Calculated properties

Crystal & Space group & System & Method & Density of electronic states g(E) within roughly 0.2 eV on either side of the Fermi level [states/eV per atom] & Total energy per atom referenced to zero strain [meV per atom] & Uniaxial stress σ (positive in tension) [GPa] \\
\hline
Ir$_3$Pt & Cmmm & +2.4% axial strain in the [100] direction & DFT-PBE & 1.333 & 10.87 & 9.200 \\